Formula; Space group; Functional; B_0 [GPa]
Al6 Zr5; Cmmm; r2SCAN; 115
Ni1 O4 S1; Cmcm; r2SCAN; 95